With HSE, we obtain for tin-site magnesium in cassiterite (SnO2) (charge -1, spin 1/2, about Cs symmetry, nucleus: Mg with 6 O at 2.02 to 2.20 Å, part of the defect, 2.2 Å from the atom with the most spin) (remark: the isotropic part lacks core polarization) a magnesium-25 hyperfine interaction along the principal axis of weakest coupling of 1.02 MHz, a ²⁵Mg HFC principal component A_ii (middle in magnitude) of 1.77 MHz and a principal value of A(²⁵Mg) with the greatest magnitude of 1.79 MHz.
With HSE, we obtain for a vacancy on the oxygen sublattice adjacent to aluminum-site magnesium in α-Al2O3 in R-3c (charge 0, spin 1/2, about C1 symmetry, nucleus: Mg with 5 O at 1.94 to 2.08 Å, part of the defect, 3.28 Å from the atom with the most spin) (remark: the isotropic part lacks core polarization) a magnesium-25 hyperfine interaction along the principal axis of weakest coupling of -19.2 MHz, a ²⁵Mg HFC principal component A_ii (middle in magnitude) of -19.3 MHz and a principal value of A(²⁵Mg) with the greatest magnitude of -25.7 MHz.